Computed values

Within AM05, a neutral vacant Zn site in MgZnGe₂O₆ (R3) (cell size N_atoms = 40) is found to have a computed widest band gap in the vicinity of the Fermi level of 3.147 eV and a computed electronic gap between occupied and empty levels of 0.000 eV.